DFT results

At the r2SCAN+rVV10 level, the band of the O-H stretch of hydrogen-bonded OH bonded to Si (2 modes per cell) at the reacting site after the step O-MoCl4* + N2H4 → O-MoCl3(NHNH2)* + HCl (earlier: MoCl5 binds at O-H and loses Cl as HCl) on hydroxylated α-cristobalite SiO₂(101) (single silanols, 4.9 OH/nm²) (A_cell = 1.6 nm²) (remark: the product may have lower forms) shows a mean length of the bonds involved in the stretch of 0.973 Å, a Cartesian IFC between the bonded atoms in the bond direction of 44.0 eV/Å² and a H···Cl hydrogen-bond length of 2.28 Å.
According to HSE06 hybrid DFT, an O vacancy near the interface of Hf0.5Zr0.5O2/SiO2 on Si(001) (2.6 Å into the amorphous SiO2 from interface 4, the lower (001) face of Si against SiO2, at a site bonded to 2 Si) (remark: one site in one model; includes a wider rearrangement of the stack; not converged with the cell's size; this method missed its lab check) has an effective correlation energy U_eff at charge state +1 of -2.17 eV.
At the HISS level, near-interfacial oxygen vacancy in the HfO₂/GaN(0001) system (4.8 Å into the amorphous HfO2 from interface 1, the Ga face, (0001), of GaN against HfO2, total charge +1, reaction: H in the O vacancy → the vacancy + H on a nearby anion) (remark: one path at one site in one model; not checked against measurements) shows a reaction energy of 2.17 eV.
At the r2SCAN on HSE06 geometries level, a defect pair of aluminum-site silicon and a vacant oxygen site (Si_Al–Va_O) in theta-Al₂O₃ (charge 0, spin 1/2, on the Al site with 4 O at a mean 1.77 Å and the O site with 3 Al at a mean 1.79 Å, about C1 symmetry, nucleus: Al with 5 O at 1.87 to 2.04 Å, with the most spin) (remark: the isotropic part lacks core polarization) shows an isotropic hyperfine parameter a for ²⁷Al of 543 MHz and a b(²⁷Al) = (A∥ − A_iso)/2 of 23.2 MHz.
According to r2SCAN on r2SCAN+rVV10 geometries, a W atom (in Cl3W; bonded to 3 Cl, and to 4 Ta of the surface) of the adsorbed product of the step WCl4* → WCl3* + Cl* (earlier: WCl5 dissociates at its bond to Cl) on pristine tantalum (110) substrate (surface concentration Γ = 0.81 nm⁻²) (remark: the product may have lower forms) has an atoms-in-molecules (AIM) charge on W in the ground state of 0.04 e, a final-state partial charge on W from Bader analysis, including the charge of the core hole of -0.26 e and a number of electrons gained by the adsorbate on core-hole formation from Bader analysis, which overestimates the charge transfer of 1.23.
At the r2SCAN+rVV10//rev-vdW-DF2 level, CH₃_ad on the Si termination of tetragonal WSi₂(112) already bearing O adatoms at an areal density of 12.9 nm⁻² (lateral cell area: 1.24 nm²) (remark: the same calculation in rev-vdW-DF2 missed its lab check on clean surfaces; the surface itself rearranges; may include a further rebuilding of the surface) shows an energy of adsorption (negative = exothermic) of -2.42 eV and a change in adsorption energy relative to the clean surface (positive = weaker binding) of 0.45 eV.
At the DD-PBE0 on HSE06 geometries level, a defect pair of hafnium-site indium and hafnium-site titanium (In_Hf–Ti_Hf) in monoclinic HfO₂ (charge 0, spin 1/2, about C1 symmetry, nucleus: Ti with 7 O at 1.89 to 2.27 Å, part of the defect, 2.05 Å from the atom with the most spin) (remark: not checked against measurements; a lower, rearranged state exists) shows a nuclear quadrupole coupling constant CQ of ⁴⁷Ti of 11.6 MHz.
According to ωB97X-D3(BJ), the gas-phase TS for protolytic formation of Ti(CH₃O)₂I₂ from Ti(CH₃O)I₃ and CH₃OH with release of HI (singlet pathway) has an interatomic distance R(Ti-I) of the cleaving bond of 3.62 Å, a MBO of the breaking Ti–I bond of 0.20, an interatomic distance R(H-O) of the cleaving bond of 1.19 Å, a MBO of the breaking H–O bond of 0.42, a d(Ti–O) of the forming bond of 1.89 Å and a Mayer bond order (MBO) of the Ti–O bond being formed of 0.69.
According to ωB97M-V/SMD//B3LYP-D4 with no outer waters, aqueous [As(H2SiO4)(OH)2]⁻ (trigonal pyramidal, singlet, ligand bound by 1 O, protonated at O ×2; ligand, in any protonation state: silicate) has an As IAO atomic charge of 1.35 e, a sum of IAO partial charges over the atoms of the H₂SiO₄ ligand of -1.34 e, an IAO charge per coordinated OH group (avg.) of -0.51 e and a most positive IAO partial charge among the hydrogen atoms of 0.412 e.
At the HSE06 hybrid DFT level, oxygen-site selenium (Se_O) in monoclinic O₂Zr (net charge -1, electron spin 1/2, host O site with 3 bonds to Zr averaging 2.09 Å, symmetry close to C1) shows a total spin population on the O atoms of 0.27 electrons, a total spin population on the Se atoms of 0.01 electrons and a total spin population on the Zr atoms of 0.72 electrons.
At the r2SCAN meta-GGA level, an O atom (bonded to 4 In; to 3 In without the defect; 2.63 Å from the defect) at an O vacancy holding two H (charge +2; as one H on metal and a hydroxyl; the missing O was bonded to 3 In and 1 Zn; nearest metals In at 2.1 Å, In at 2.1 Å, In at 2.6 Å, Zn at 2.9 Å and In at 3.2 Å) in amorphous In-Zn mixed oxide with a molar In-to-Zn ratio of 2:1 (remark: such values missed their lab check; a learned potential made the glass) shows a C_Q (e²qQ/h) of ¹⁷O of 3.70 MHz and an EFG tensor asymmetry of 0.67.
At the HISS level, interstitial O near the interface of SiO2 on 4H-SiC(1-100) (5.5 Å into the 4H-SiC from interface 2, bonded to 1 C + 1 Si at charge 0, bonded to 4 Si at charge -2, Fermi level at the VBM of 4H-SiC, against O2 molecules) (remark: one site in one model; its depth differs with its charge; not checked against measurements) shows an E_form(q = -2) of 6.99 eV.
According to r2SCAN meta-GGA, N-site O at a full basal ⟨a⟩ screw dislocation in hexagonal GaN (P6₃mc, #186) (Burgers vector 1/3⟨11-20⟩, line along ⟨11-20⟩, core structure: shuffle set, in the middle of a six-membered ring, one defect per 12.7 Å of line) has a nearest-neighbor distance of O at the dislocation core, charge state +1 of 1.86 Å, a Löwdin charge on O at the dislocation core in charge state +1 of -0.70 e, a distance of the lowest-energy site from the dislocation core centre, charge state +1 of 1.7 Å and a percentage excess in Voronoi volume, in the pristine core, at its preferred site in charge state +1 of 2.6 %.
At the HSE06 ΔSCF on r2SCAN geometries level, an O atom (neighbours Ga at 1.90 Å (which has 4 O), Zn at 2.02 Å (4 O), In at 2.10 Å (5 O), Zn at 2.41 Å (5 O); 2.47 Å from the defect) at an O vacancy (charge 0; the missing O was bonded to 1 In, 1 Ga and 2 Zn; nearest metals Zn at 1.6 Å, Zn at 1.7 Å, In at 2.2 Å, Ga at 2.4 Å and Zn at 2.8 Å) in a-InGaZnO (In:Ga:Zn = 1:3:6) (remark: not checked against measurements; a learned potential made the glass) shows an O 1s chemical shift in binding energy, referenced to the average of all O sites in the defect-free film of -0.16 eV.
According to r2SCAN meta-GGA, Si-site Sn at the Si-core 90° partial (Shockley type, basal plane) in hexagonal CSi (P6₃mc, #186) (4H polytype, Burgers vector 1/3⟨1-100⟩, line along ⟨11-20⟩, glide plane (0001), core structure: glide set, with the single-period reconstruction, one defect per 12.3 Å of line) has a dNN(Sn), bulk, q = 0 of 2.09 Å, a Löwdin atomic charge on Sn in the bulk (q = 0) of 1.09 e and a relaxation volume in the bulk, charge state 0 of 9.6 Å3.
According to PBEsol ΔSCF on r2SCAN+rVV10 geometries, a surface Pt atom (bonded to 9 Pt, and to W of the adsorbate; level with the adsorbate-free surface's top heavy atom) beside the adsorbed product of the step W(CO)6 → W(CO)5* + CO* on pristine platinum (111) substrate (surface concentration Γ = 0.94 nm⁻²) (remark: its lab check passed, but had no case like this; the program warned about the relaxation's electronic state; the product may have lower forms) has a Pt 4f7/2 binding energy (referenced to the Fermi level, calibrated to one measured line) of 71.25 eV and a ΔEB(Pt 4f7/2) relative to the substrate line of 0.18 eV.